Fr2RbTlBr6 [Fm-3m] | r2SCAN+rVV10 | mean net atomic charge of Fr from Bader analysis 0.89 e | mean net atomic charge of Rb from Bader analysis 0.82 e | mean net atomic charge of Tl from Bader analysis 1.19 e | mean net atomic charge of Br from Bader analysis -0.63 e
Ca2NiAl3 [R-3m] | DFT (r2SCAN) | mean net atomic charge of Ca from Bader analysis 1.27 e | mean net atomic charge of Ni from Bader analysis -1.33 e | mean net atomic charge of Al from Bader analysis -0.40 e
Re2Fe2Ca3O12 [No. 1] | r2SCAN+U | mean net atomic charge of Ca from Bader analysis 1.62 e | mean net atomic charge of Fe from Bader analysis 1.63 e | mean net atomic charge of Re from Bader analysis 3.05 e | mean net atomic charge of O from Bader analysis -1.18 e
C8H10O5 [No. 4] | r2SCAN+rVV10 | mean net atomic charge of C from Bader analysis 0.48 e | mean net atomic charge of H from Bader analysis 0.19 e | mean net atomic charge of O from Bader analysis -1.14 e
Ca2CoSn8 [P4/mmm] | DFT (r2SCAN) | mean net atomic charge of Ca from Bader analysis 1.33 e | mean net atomic charge of Co from Bader analysis -0.33 e | mean net atomic charge of Sn from Bader analysis -0.29 e
MnLiCl4 [No. 2] | r2SCAN+U+rVV10 | mean net atomic charge of Li from Bader analysis 0.91 e | mean net atomic charge of Mn from Bader analysis 1.60 e | mean net atomic charge of Cl from Bader analysis -0.63 e
Zn2MgLa2 [No. 65] | DFT (r2SCAN) | mean net atomic charge of La from Bader analysis 1.04 e | mean net atomic charge of Mg from Bader analysis 0.02 e | mean net atomic charge of Zn from Bader analysis -1.05 e
AuNiLa2N [No. 123] | DFT (r2SCAN) | mean net atomic charge of La from Bader analysis 1.55 e | mean net atomic charge of Ni from Bader analysis -0.01 e | mean net atomic charge of Au from Bader analysis -1.52 e | mean net atomic charge of N from Bader analysis -1.58 e
Bi3La4As [No. 65] | r2SCAN+rVV10 | mean net atomic charge of La from Bader analysis 1.58 e | mean net atomic charge of Bi from Bader analysis -1.54 e | mean net atomic charge of As from Bader analysis -1.73 e
Ti4AgIn [Cmmm] | DFT (r2SCAN) | mean net atomic charge of Ag from Bader analysis -1.07 e | mean net atomic charge of In from Bader analysis -0.56 e
TaHfTlO6 [No. 102] | DFT (r2SCAN) | mean net atomic charge of Tl from Bader analysis 1.72 e | mean net atomic charge of Hf from Bader analysis 2.76 e | mean net atomic charge of Ta from Bader analysis 3.07 e | mean net atomic charge of O from Bader analysis -1.26 e
Al9Ir3Ba2 [No. 15] | DFT (r2SCAN) | mean net atomic charge of Ba from Bader analysis 1.02 e | mean net atomic charge of Ir from Bader analysis -4.30 e | mean net atomic charge of Al from Bader analysis 1.21 e
Zn3RhCa4 [No. 25] | DFT (r2SCAN) | mean net atomic charge of Ca from Bader analysis 1.31 e | mean net atomic charge of Rh from Bader analysis -1.84 e | mean net atomic charge of Zn from Bader analysis -1.13 e
Ni5Co [No. 38] | DFT (r2SCAN) | mean net atomic charge of Co from Bader analysis 0.19 e | mean net atomic charge of Ni from Bader analysis -0.04 e
rubidium germanium iodide [No. 62] | r2SCAN+rVV10 | mean net atomic charge of Rb from Bader analysis 0.83 e | mean net atomic charge of Ge from Bader analysis 0.77 e | mean net atomic charge of I from Bader analysis -0.53 e
C18H18O5 [No. 5] | r2SCAN+rVV10 | mean net atomic charge of C from Bader analysis 0.26 e | mean net atomic charge of H from Bader analysis 0.06 e | mean net atomic charge of O from Bader analysis -1.17 e
Sn3Pd4ScSr2 [No. 115] | DFT (r2SCAN) | mean net atomic charge of Sr from Bader analysis 1.40 e | mean net atomic charge of Sc from Bader analysis 1.50 e | mean net atomic charge of Pd from Bader analysis -1.05 e | mean net atomic charge of Sn from Bader analysis -0.03 e
CuCaBaF6 [No. 74] | r2SCAN+U | mean net atomic charge of Ba from Bader analysis 1.75 e | mean net atomic charge of Ca from Bader analysis 1.70 e | mean net atomic charge of Cu from Bader analysis 1.43 e | mean net atomic charge of F from Bader analysis -0.81 e
TaUNa2O6 [No. 99] | r2SCAN+U | mean net atomic charge of Na from Bader analysis 0.90 e | mean net atomic charge of U from Bader analysis 2.86 e | mean net atomic charge of Ta from Bader analysis 2.99 e | mean net atomic charge of O from Bader analysis -1.28 e
CuKSeBr6 [No. 5] | r2SCAN+rVV10 | mean net atomic charge of K from Bader analysis 0.86 e | mean net atomic charge of Cu from Bader analysis 0.64 e | mean net atomic charge of Se from Bader analysis 0.83 e | mean net atomic charge of Br from Bader analysis -0.39 e
Al3Ni4Hf [No. 123] | DFT (r2SCAN) | mean net atomic charge of Hf from Bader analysis 1.54 e | mean net atomic charge of Ni from Bader analysis -1.58 e | mean net atomic charge of Al from Bader analysis 1.59 e
ThLa2SrN4 [No. 42] | DFT (r2SCAN) | mean net atomic charge of Sr from Bader analysis 1.43 e | mean net atomic charge of La from Bader analysis 1.82 e | mean net atomic charge of Th from Bader analysis 2.29 e | mean net atomic charge of N from Bader analysis -1.84 e
BaLiCsF4 [No. 63] | DFT (r2SCAN) | mean net atomic charge of Cs from Bader analysis 0.89 e | mean net atomic charge of Li from Bader analysis 0.91 e | mean net atomic charge of Ba from Bader analysis 1.71 e | mean net atomic charge of F from Bader analysis -0.88 e
FeTaB [No. 189] | DFT (r2SCAN) | mean net atomic charge of Ta from Bader analysis 1.42 e | mean net atomic charge of Fe from Bader analysis -0.15 e | mean net atomic charge of B from Bader analysis -1.27 e
C17H12Cl5N4Re [No. 2] | r2SCAN+rVV10 | mean net atomic charge of Re from Bader analysis 2.13 e | mean net atomic charge of C from Bader analysis 0.15 e | mean net atomic charge of N from Bader analysis -0.93 e | mean net atomic charge of H from Bader analysis 0.10 e | mean net atomic charge of Cl from Bader analysis -0.42 e
Al3HfSc12 [No. 123] | DFT (r2SCAN) | mean net atomic charge of Sc from Bader analysis 0.85 e | mean net atomic charge of Hf from Bader analysis -2.68 e | mean net atomic charge of Al from Bader analysis -2.32 e
C16H15N3O4 [P-1] | r2SCAN+rVV10 | mean net atomic charge of C from Bader analysis 0.24 e | mean net atomic charge of H from Bader analysis 0.13 e | mean net atomic charge of O from Bader analysis -0.88 e | mean net atomic charge of N from Bader analysis -0.78 e
MgPd3B [Cm] | DFT (r2SCAN) | mean net atomic charge of Mg from Bader analysis 1.60 e | mean net atomic charge of Pd from Bader analysis -0.58 e | mean net atomic charge of B from Bader analysis 0.13 e
Fe4Co8Ga3Ge [R-3m] | DFT (r2SCAN) | mean net atomic charge of Fe from Bader analysis 0.37 e | mean net atomic charge of Co from Bader analysis -0.26 e | mean net atomic charge of Ga from Bader analysis 0.22 e | mean net atomic charge of Ge from Bader analysis -0.08 e
Ir5FeMg2B2 [No. 127] | DFT (r2SCAN) | mean net atomic charge of Mg from Bader analysis 1.66 e | mean net atomic charge of Fe from Bader analysis 0.73 e | mean net atomic charge of Ir from Bader analysis -0.87 e | mean net atomic charge of B from Bader analysis 0.13 e
NpAgTlS3 [No. 63] | DFT (r2SCAN) | mean net atomic charge of Tl from Bader analysis 0.66 e | mean net atomic charge of Ag from Bader analysis 0.31 e | mean net atomic charge of Np from Bader analysis 2.02 e | mean net atomic charge of S from Bader analysis -1.00 e
AlAg2La8 [No. 12] | DFT (r2SCAN) | mean net atomic charge of La from Bader analysis 0.56 e | mean net atomic charge of Ag from Bader analysis -1.37 e | mean net atomic charge of Al from Bader analysis -1.71 e